First-principles data

With HSE06, we obtain for a neutral As vacancy in In4P3As (space group I212121) (32-atom cell) a calculated largest eigenvalue gap in the neighborhood of the Fermi level of 0.327 eV and a calculated energy gap between occupied and unoccupied states of 0.000 eV.
With LDA, we obtain for ordered Cd₀.₈Zn₀.₂S (space group R3m) a hole effective mass (harmonic mean over directions) of 0.297 m0.
Calculations on TiTa₂Mo₃ (space group P4/mmm) with PET-OMat-S (machine-learned potential) yield a frequency of the lowest Γ-point optical mode (negative values denote imaginary frequencies) of 57.99 cm⁻¹.
With PBEsol, we obtain for Si substituting for Ga in a sheet of Mn2Ga2Se5 (12.5% Si) (remark: not the ground state) a density of states within about 0.4 eV of the Fermi energy of 0.362 states/eV per atom, a spin polarisation near the Fermi level of -12.65 %, a net spin magnetisation per cell of 36.31 μB and a largest single-site spin moment (m_max) of 4.117 μB.